Simulation summary

We ran DFT-LDA on Al₀.₇₅Sc₀.₂₅N:As (wurtzite, 8.33% of anion sites substituted) (zero stress, one Al₃₆Sc₁₂N₄₄As₄ special quasirandom structure (SQS)) (remark: the same calculation in r2SCAN+rVV10 missed its lab check) and found that its electromechanical coupling kt² is 16.3 %. When interstitial O at the (103)[010] symmetric tilt grain boundary in C11b WSi2 (one solute atom per 1.00 nm²) is calculated with r²SCAN (remark: not checked against measurements), the segregation energy from an interstitial site in bulk WSi2 (negative if bound) (most stable site) is -1.55 eV. We ran DFT-LDA on wurtzite Zn₀.₆₇Mg₀.₃₃O with scandium substituted on 4.17% of cation sites and a compensating cation-vacancy concentration of 2.08% of cation sites (zero stress, one Zn₂₉Mg₁₆Sc₂O₄₈ special quasirandom structure (SQS)) (remark: not checked against measurements) and found that its longitudinal sound speed along c at open circuit is 6.54 km/s. When the [MoCl₂(OH)(H₂O)₃] species in an aqueous medium (octahedral, S = 3/2) is calculated with B3LYP-D4/C-PCM with no outer waters, the highest harmonic wavenumber is 3804 cm-1. We ran r2SCAN-D4//PBE0-D3(BJ) on the gas-phase reaction RhCp(CO)(PF3) → RhCp(PF3) + CO (remark: not checked against measurements; the program warned about an electronic state; a ground state's spin is unsure) and found that its bond dissociation enthalpy at 298 K is 263.4 kJ/mol. We ran HSE on a missing gallium atom neighboring silicon at the gallium position in InGaZnO₄ (No. 10) (Ga and Zn ordered in rows, charge -1, spin 1/2, about C1 symmetry, nucleus: Zn with 4 O at 1.91 to 2.01 Å, 2.27 Å from the atom with the most spin) (remark: this charge is never the stable one; the isotropic part lacks core polarization) and found that its principal ⁶⁷Zn hyperfine value (smallest in size) is -22.4 MHz, its principal ⁶⁷Zn hyperfine value (middle in size) is -31.9 MHz and its principal ⁶⁷Zn hyperfine value (largest in size) is -34.0 MHz. When a full inhibitor layer of pentanenitrile (bound by BuCN → C5H8N* + ½ H2) on bare TiN(100) (1.78 nm² cell, 2.8 molecules per nm²) is calculated with rev-vdW-DF2//r2SCAN+rVV10 (remark: r2SCAN+rVV10 missed its lab check on layers' densities and losses), the mean reaction energy per molecule is -1.01 eV and the reaction energy of putting back the most weakly held molecule is -1.03 eV. We ran PBE0-D3(BJ)//ωB97X-D3(BJ) on the gas-phase reaction MoCl5 + Si(OH)2(OSiH3)2 → Mo(OSi(OH)(OSiH3)2)Cl4 + HCl (second reactant: a molecular model of a geminal silanol; surface modeled: silica) (remark: not checked against measurements) and found that its activation enthalpy at 298 K (from separated reactants, doublet path) is -10.7 kJ/mol.